Simulation summary

Formula	Symmetry	System	Theory	Proportion of lattice thermal conductivity due to interband phonon tunnelling at 300 K (Boltzmann transport, machine-learned interatomic potential) [%]	Fractional four-phonon scattering rate Γ4/Γ_tot of heat-carrying phonons at 300 K from the Boltzmann transport equation (BTE) using an ML interatomic potential [%]	κ-weighted median phonon MFP (MLIP, BTE, 300 K) [nm]
BiScO₄	Cmmm	temperature: 300	Boltzmann equation in PET-MAD, on a structure that the potential relaxed and DFT didn't	1	5	49.8
ordered Rb₀.₅K₀.₅Te	P6₃/mmc	temperature: 300	Boltzmann equation in PET-MAD, on a structure that the potential relaxed and DFT didn't	7	15	11.6
KSrBiO3	P3	temperature: 300	Boltzmann equation in PET-MAD, on a structure that the potential relaxed and DFT didn't	23	10	11.4
NaTeO₂F	Pnma	temperature: 300	Boltzmann equation in PET-MAD, on a structure that the potential relaxed and DFT didn't	28	16	3.2
K3Ca2As3	I4cm	temperature: 300	Boltzmann equation in PET-MAD, on a structure that the potential relaxed and DFT didn't	27	11	13.3
GaF₃	Fd-3m	temperature: 300	Boltzmann equation in PET-MAD, on a structure that the potential relaxed and DFT didn't	9	8	30.2
Ba₂CdP₂	Cmc2₁	temperature: 300	Boltzmann equation in PET-MAD, on a structure that the potential relaxed and DFT didn't	5	10	23.2
LuBiO₄	Cmmm	temperature: 300	Boltzmann equation in PET-MAD, on a structure that the potential relaxed and DFT didn't	1	7	49.8